DFT results

orthorhombic In2MoO8Te [Cmmm, No. 65] was studied in PBEsol, where its energy of formation equals -1.56 eV per atom.

Within PET-OMat-S (machine-learned potential), cubic FeOsSnZr [P-43m, No. 215] is found to have an energy of formation of -0.22 eV per atom.

Within BEEF-vdW, orthorhombic CrCuO4 [Cmcm, No. 63] (remark: doubtful: it includes the strain energy of another functional's geometry) is found to have an energy of formation of -1.32 eV per atom.

orthorhombic La8S5Sb2Se [Fmmm, No. 69] was studied in N12 (remark: doubtful: it includes the strain energy of another functional's geometry), where its energy of formation equals -1.78 eV per atom.

orthorhombic Al6CoGa2 [Immm, No. 71] was studied in PBEsol, where its energy of formation equals -0.16 eV per atom.

Within PBEsol, rhombohedral Fe2LaSi [R-3m, No. 166] is found to have an energy of formation of -0.38 eV per atom.

La2NiGaSi2 [Imm2] was studied in PET-OMat-S (machine-learned potential), where its energy of formation equals -0.75 eV per atom.

Within PBEsol, rhombohedral AuCs3Rb2Sb2 [R-3m, No. 166] is found to have an energy of formation of -0.47 eV per atom.

tetragonal BaIn5Y4 [P4/mmm, No. 123] was studied in r2SCAN, where its energy of formation equals -0.60 eV per atom.

Within LDA, tetragonal Mo3Ta2V [P4/mmm, No. 123] (remark: doubtful: it includes the strain energy of another functional's geometry) is found to have an energy of formation of -0.14 eV per atom.

Within PBEsol, Mn2Ni2PdCu [I4/mmm] is found to have an energy of formation of -0.01 eV per atom.

Within HSE06, orthorhombic Ag2BrCl [Fmm2, No. 42] is found to have an energy of formation of -0.56 eV per atom.